Computed values

compound; symmetry; system; functional; theoretical band gap [eV]; experimental value
Ga3Al2As5; Imm2; -; hybrid DFT (HSE06); 1.92; Al0.40Ga0.60As (alloy, F-43m): band gap 1.92 eV (film, 296 K, band-edge photoluminescence peak energy, composition by AES)
LaTi2Zn; P4/mmm, tetragonal; -; MS-PBEl; 0.00; -
RbNaPtF6; P312, trigonal; -; hybrid DFT (HSE06); 5.20; -
Rb2LiGaF6; Fm-3m, cubic; -; HSE12; 9.53; -
Mg3BN3; P63/m, hexagonal; -; TASK; 3.47; -
WSe3; Im-3; -2% biaxial strain in the (001) plane; hybrid DFT (HSE06); 0.00; -
In3GaTe2Se2; Cm, monoclinic; -; HSE06+D3(BJ); 0.92; -
γ-CuBr; F-43m, cubic; pressure: 0.5 GPa; DFT (r2SCAN); 0.91; CuBr (γ, F-43m) at ambient pressure: band gap 2.91 eV (298 K, direct)
Sr2K2AsPO8; Amm2, orthorhombic; using the Sr2Ag2AsPO8 cell parameters; r²SCAN+D3(BJ); 4.95; -
Pt4Ag3; I4/mmm; -; hybrid DFT (HSE06); 0.00; -
MgZn4Se3Te2; R3m; +2% biaxial strain in the (0001) plane; RS-DDH+SOC; 1.34; -
Li4CaAs2; R-3m; -; r²SCANh; 1.80; -
ZrVZn; P4/nmm; at 2.5 GPa; HSEsol; 0.00; -
In2C3N6; C2/m, monoclinic; -1.5% [100] uniaxial strain; B3LYP; 2.92; -
Ca2BN2Br; R-3m, rhombohedral; -; DFT (PBEsol); 3.00; -
Ba3Bi2O8; R-3m; -; DFT (PBEsol); 1.31; -